DFT results

According to r2SCAN+rVV10, one N2 molecule in SiO2 in the amorphous state (guest at the saddle point in one glass model's migration bottleneck, inside a ring with 7 Si and 7 O members, centred 2.23 Å from the nearest atom before gas insertion, tightest contact N to O 2.54 Å) (remark: a learned potential made the glass) has a total Bader charge of the molecule of -0.02 e, a molecular bond distance d_mol of 1.111 angstrom, a greatest distance moved by any atom of the glass of 0.31 angstrom and a strain energy E_strain of the host glass of 0.30 eV. At the r2SCAN+rVV10 level, one Cl2 molecule in borophosphosilicate glass with a 3:2:14 molar ratio of boron to phosphorus to silicon (model composition Si28B6P4O75) (most stable site in a single supercell, center 2.73 Å from the nearest unperturbed host atom, shortest guest–host distance d(Cl–O) = 2.93 Å, static) (remark: the glass is a bond-switching model) shows a total Bader charge of the molecule of 0.02 e, a molecular bond distance d_mol of 1.979 angstrom, a greatest distance moved by any atom of the glass of 0.24 angstrom and a strain energy E_strain of the host glass of 0.08 eV. According to r2SCAN+rVV10, one N2 molecule in amorphous SiBCN with 8 at.% H (Si28B24N54C8H10 model) (at one cell's bottleneck, in a ring of 3 Si, 2 B, 1 C and 4 N atoms, centred 1.17 Å from the nearest atom of the undisturbed glass, closest contact N to N 2.26 Å, at the transition state) (remark: the glass is a bond-switching model; for the intact gas, which may also react with the glass; counted from a lower form of the glass) has a total Bader charge of the molecule of -0.22 e, a molecular bond distance d_mol of 1.130 angstrom, a greatest distance moved by any atom of the glass of 2.79 angstrom and a strain energy E_strain of the host glass of 1.43 eV. According to r2SCAN+rVV10, one HF molecule in hydrogenated amorphous silicon carbide (a-SiC:H, 42 at.% H, Si40C44H60 cell) (solute at rest in its lowest-energy site in one amorphous cell, centred 2.22 Å from the nearest atom of the solute-free host, minimum solute–host separation r(H–H) = 1.45 Å) (remark: the glass is a bond-switching model) has a total Bader charge of the molecule of -0.07 e, a molecular bond distance d_mol of 0.955 angstrom, a greatest distance moved by any atom of the glass of 0.15 angstrom and a strain energy E_strain of the host glass of 0.05 eV. At the r2SCAN+rVV10 level, one H2 molecule in phosphosilicate glass with one P to eight Si (modelled as Si32P4O74) (at one cell's lowest site, centred 3.06 Å from the nearest atom of the undisturbed glass, closest contact H to O 2.70 Å, at rest) (remark: the glass is a bond-switching model) shows a total Bader charge of the molecule of 0.01 e, a molecular bond distance d_mol of 0.747 angstrom, a greatest distance moved by any atom of the glass of 0.01 angstrom and a strain energy E_strain of the host glass of 0.00 eV. According to r2SCAN+rVV10, one HF molecule in organosilicate glass (SiCOH) with one methyl group to three Si (modelled as Si30C10O55H30) (at one cell's bottleneck, centred 2.5 Å from the nearest atom of the undisturbed glass, closest contact H to O 2.26 Å, at the transition state) (remark: the glass is a bond-switching model; a lower path may be missing) has a total Bader charge of the molecule of -0.03 e, a molecular bond distance d_mol of 0.936 angstrom, a greatest distance moved by any atom of the glass of 0.15 angstrom and a strain energy E_strain of the host glass of 0.05 eV. According to r2SCAN+rVV10, one HCl molecule in organosilica glass (SiCOH) with Si:CH3 = 3:2 (model composition Si27C18O45H54) (most stable site in a single supercell, center 2.93 Å from the nearest unperturbed host atom, shortest guest–host distance d(H–O) = 1.85 Å, static) (remark: the glass is a bond-switching model) has a total Bader charge of the molecule of -0.03 e, a molecular bond distance d_mol of 1.303 angstrom, a greatest distance moved by any atom of the glass of 0.86 angstrom and a strain energy E_strain of the host glass of 0.06 eV. At the r2SCAN+rVV10 level, one NO molecule in amorphous Si-O-C network in which 9% of the atoms are C and none are H (model stoichiometry Si42C10O64) (most stable site in a single supercell, center 3.12 Å from the nearest unperturbed host atom, shortest guest–host distance d(N–O) = 2.96 Å, static) (remark: the glass is a bond-switching model; the search can miss sites where the gas takes an electron or reacts) shows a total Bader charge of the molecule of 0.00 e, a proportion of the isolated molecule's spin that remains localised on it of 0.97, a molecular bond distance d_mol of 1.164 angstrom, a greatest distance moved by any atom of the glass of 0.02 angstrom and a strain energy E_strain of the host glass of 0.01 eV.